Computed values

Compound; Symmetry; System; Functional; Result
Sr2PbW3Si3N12; P63; temperature: 300; Boltzmann equation in PET-MAD, on a structure that the potential relaxed and DFT didn't; "κ_L along the highest-κ_L direction (BTE, MLIP, 300 K) 1.72 W/m·K; lattice thermal conductivity along the least conductive direction at 300 K (BTE, machine-learned potential) 0.94 W/m·K; lattice thermal conductivity anisotropy ratio κ_max/κ_min at 300 K (BTE, machine-learned potential) 1.83; average phonon broadening relative to mode frequency at 300 K from the BTE with a machine-learning force field 2.85 %; proportion of lattice thermal conductivity due to interband phonon tunnelling at 300 K (Boltzmann transport, machine-learned interatomic potential) 41.29 %; fraction of the scattering of heat-carrying phonons arising from four-phonon (4ph) processes at 300 K in a Boltzmann transport calculation with a machine learning interatomic potential (MLIP) 13.2 %"
La2BiGaO6; Cmc21, No. 36; temperature: 300; Boltzmann equation in PET-MAD, on a structure that the potential relaxed and DFT didn't; "κ_L along the highest-κ_L direction (BTE, MLIP, 300 K) 2.08 W/m·K; lattice thermal conductivity anisotropy ratio κ_max/κ_min at 300 K (BTE, machine-learned potential) 1.65; average phonon broadening relative to mode frequency at 300 K from the BTE with a machine-learning force field 4.55 %"
Co3Mn7O11; P21, No. 4; temperature: 300; Boltzmann equation in PET-OMat, on a structure that the potential relaxed and DFT didn't; "κ_L along the highest-κ_L direction (BTE, MLIP, 300 K) 3.17 W/m·K; lattice thermal conductivity along the least conductive direction at 300 K (BTE, machine-learned potential) 2.12 W/m·K; lattice thermal conductivity anisotropy ratio κ_max/κ_min at 300 K (BTE, machine-learned potential) 1.50; average phonon broadening relative to mode frequency at 300 K from the BTE with a machine-learning force field 3.19 %; proportion of lattice thermal conductivity due to interband phonon tunnelling at 300 K (Boltzmann transport, machine-learned interatomic potential) 24.55 %; fraction of the scattering of heat-carrying phonons arising from four-phonon (4ph) processes at 300 K in a Boltzmann transport calculation with a machine learning interatomic potential (MLIP) 11.1 %"
AuAlSi2As4; I-4, No. 82; temperature: 300; Boltzmann equation in PET-MAD, on a structure that the potential relaxed and DFT didn't; "κ_L along the highest-κ_L direction (BTE, MLIP, 300 K) 3.69 W/m·K; lattice thermal conductivity along the least conductive direction at 300 K (BTE, machine-learned potential) 2.80 W/m·K; lattice thermal conductivity anisotropy ratio κ_max/κ_min at 300 K (BTE, machine-learned potential) 1.31; average isotopically pure lattice thermal conductivity at 300 K (BTE, machine-learning potential) 3.41 W/m·K; proportion of lattice thermal conductivity due to interband phonon tunnelling at 300 K (Boltzmann transport, machine-learned interatomic potential) 3.13 %; fraction of the scattering of heat-carrying phonons arising from four-phonon (4ph) processes at 300 K in a Boltzmann transport calculation with a machine learning interatomic potential (MLIP) 15.3 %"